Simulation summary

At the r²SCAN+D3(BJ) level, As incorporated on the Si sublattice (AsSi) (8-fold site) in Rh3ScSi7 [R-3c, rhombohedral] (on 1 of 28 sublattice sites) (remark: doubtful: it includes the strain energy of another functional's geometry) shows a ΔE_sub of 1.08 eV.
At the r2SCAN meta-GGA level, Zr3AlN [Cmcm] shows a N(E) within ~0.4 eV of E_F of 0.550 states/eV per atom, a VRH shear modulus G of 97.64 GPa, a Hill Young's modulus E_H of 239.4 GPa, a Poisson's ratio (Voigt–Reuss–Hill average) of 0.226, a polycrystalline P-wave velocity of 6.795 km/s and a transverse acoustic velocity v_T in polycrystalline form of 4.043 km/s.
According to r2SCAN meta-GGA, AlAu6Ag2 [Immm, orthorhombic] (remark: doubtful: the cell and its end members may not have kept one structure) has an excess enthalpy over a mechanical mixture of I4/mmm Ag8Al and I4/mmm Au8Al of -46.03 meV per atom.
According to SevenNet-0 (machine-learned potential), PdSrP [P-6m2, hexagonal] has a frequency of the lowest Γ-point optical mode (negative values denote imaginary frequencies) of 77.49 1/cm.
According to EAM (force field), MgPd2Ag6 [C2/m] has a frequency of the lowest Γ-point optical mode (negative values denote imaginary frequencies) of 85.30 1/cm.
At the DFT (PBEsol) level, Al incorporated on the B sublattice (AlB) in a sheet of AgBSe2 (on 1 of 8 sublattice sites) shows an electron affinity (EA) of 4.13 eV.
At the PET-OMAD-S (machine-learned potential) level, neutral antisite Ga on the Pt sublattice (GaPt) in Ga3PtZr4 [Pmm2, orthorhombic] (32-atom host supercell, chemical potentials taken from the elemental phases) shows an E_form of 0.63 eV.
At the r²SCAN+SOC level, a neutral Te vacancy defect (VTe) in NiPd2Te6 [P-31m, trigonal] (cell size N_atoms = 27) shows a N(E) within ~0.4 eV of E_F of 0.502 states/eV per atom.
According to PET-OMat-S (machine-learned potential), the (001) surface of Co4InS8 [F-43m] (9.6 Å film) has a surface energy of 0.36 J/m².
According to DFT (PBEsol), NbYN2O [Pmc21, orthorhombic] has a frequency of the lowest Γ-point optical mode (negative values denote imaginary frequencies) of 85.32 1/cm.
At the DFT (PBEsol) level, a neutral As vacancy (site 1 of 2) in Nb8As3P5 [Cmm2] (32-atom cell) shows a N(E) within ~0.4 eV of E_F of 0.381 states/eV per atom.
According to HSE06 hybrid DFT, a Ni2W(110) slab [Immm, orthorhombic] (thickness t = 4.2 Å) has an electron work function of 4.88 eV.
At the HSE06 hybrid DFT level, the (100) surface of Fe2Co3Ni4 [C2/m] (10.0 Å film) shows a calculated band gap of 0.00 eV.
At the SOGGA level, a film, in (100) orientation, of MnGe4Se5 (~9 Å thick) shows a largest local magnetic moment (spin contribution) of 4.206 μ_B.
At the DFT (PBEsol) level, Ni2PdCo [P4/mmm, tetragonal] shows a N(E) within ~0.2 eV of E_F of 1.070 states/eV per atom, an avg. Fermi velocity v_F of 3.189 10⁵ m/s, a spin polarisation in the vicinity of the Fermi level of -64.34 %, a VRH shear modulus G of 97.66 GPa, a Hill Young's modulus E_H of 255.7 GPa and an elastic stiffness constant C11 of 387.2 GPa.
According to DFT-LDA, a trivanadium tetrasulfide(010) slab [C2/m, monoclinic] (thickness t = 7.9 Å) (remark: not the ground state) has a N(E) within ~0.2 eV of E_F of 0.871 states/eV per atom, a spin polarisation in the vicinity of the Fermi level of 26.01 % and a largest local magnetic moment (spin contribution) of 1.644 μ_B.